Task: estimate the r2SCAN+rVV10 result for an antiparallel bilayer of GaSe-type AlS on H-MoTe2 midway between AbA BaaB and AbA CbbC stacking (sites lettered from the bottom, anions in capitals, strained to a common lattice) (remark: not checked against measurements).
Answer: energy relative to AbA BaaB stacking 18.16 meV per unit cell, interlayer spacing between the facing atomic planes 3.578 Å and electrostatic potential step (vacuum above minus below) 72.0 mV

Task: estimate the r2SCAN+rVV10 result for an antiparallel bilayer of GaS on H-MoTe2 with its upper layer shifted 1/6 of the cell's long diagonal from AbA AccA stacking (sites lettered from the bottom, anions in capitals, strained to a common lattice, AbA BaaB is at 1/3) (remark: not checked against measurements).
Answer: energy relative to AbA BaaB stacking 44.06 meV per unit cell, interlayer spacing between the facing atomic planes 3.758 Å and electrostatic potential step (vacuum above minus below) 26.4 mV